Simulation summary

[optB88-vdW//rev-vdW-DF2] Ni(iPr-dad)2 adsorbed on Al/Ni-terminated NiAl(110) precovered with 4.9 C2H5 per nm², 1.64 nm² cell, iPr-dad: 1,4-diisopropyl-1,4-diazabutadiene (remark: the same calculation in rev-vdW-DF2 missed its lab check on clean surfaces): E_ads (negative if bound) = -1.16 eV, change in adsorption energy relative to the clean surface (positive = weaker binding) = 0.23 eV
[RPBE//rev-vdW-DF2] Rh(MeCp)(chd) adsorbed on Rh(211) precovered with 11.2 H per nm², 1.78 nm² cell, chd: 1,3-cyclohexadiene (remark: the same calculation in rev-vdW-DF2 missed its lab check on clean surfaces; an adsorbate's ring lies on the surface, and has nearly left its metal): E_ads (negative if bound) = 0.94 eV, change in adsorption energy relative to the clean surface (positive = weaker binding) = 1.01 eV